{"compound": "AsBa₂LiTe", "space_group": "P6₃/mmc", "method": "r2SCAN+rVV10", "density [g/cm³]": 4.82, "energy above competing phases [meV/atom]": 22, "cohesive energy [eV/atom]": 3.86}
{"compound": "KWN2", "space_group": "I-42d", "method": "r2SCAN", "density [g/cm³]": 5.68, "energy above competing phases [meV/atom]": 67, "cohesive energy [eV/atom]": 5.14, "states at Fermi level [per eV per atom]": 0.44}
{"compound": "AuBeLu", "space_group": "P6₃/mmc", "method": "r2SCAN", "density [g/cm³]": 11.81, "energy above competing phases [meV/atom]": 108, "cohesive energy [eV/atom]": 4.41, "states at Fermi level [per eV per atom]": 0.64}
{"compound": "AgBiOTe", "space_group": "P4/nmm", "method": "r2SCAN+rVV10", "density [g/cm³]": 9.16, "cohesive energy [eV/atom]": 3.42}
{"compound": "α-manganese sulfide", "method": "r2SCAN", "density [g/cm³]": 4.18, "energy above competing phases [meV/atom]": 45, "cohesive energy [eV/atom]": 4.17, "observed": "density = 3.99 g/cm³ (α, pycnometry), cohesive energy = 185 kcal/mol (six-coordinate structure)"}
{"compound": "Bi₂₅Cl₂₇O₂₄", "space_group": "Pm", "method": "r2SCAN+rVV10", "density [g/cm³]": 7.31, "energy above competing phases [meV/atom]": 7, "cohesive energy [eV/atom]": 3.69}
{"compound": "CrLiS₂", "space_group": "P6₃mc", "method": "PBE", "density [g/cm³]": 3.27, "energy above competing phases [meV/atom]": 9, "cohesive energy [eV/atom]": 3.98, "observed": "CrLiS2 (ordered NiAs type, P-3m1): density = 3.26 g/cm³ (X-ray density, X-ray diffraction)"}
{"compound": "manganese tetrafluoride", "space_group": "P1̄", "method": "r2SCAN+U", "density [g/cm³]": 3.62, "states at Fermi level [per eV per atom]": 0.294}